Computed values

## Au₃Ni (110) surface (P4/mmm, No. 123), thickness t = 10.2 Å
DFT-LDA results
electron work function: 5.54 eV

## SrRuZnP (P4/nmm), (100) surface, 11.8 Å film
HSEsol+SOC results
electron work function: 3.57 eV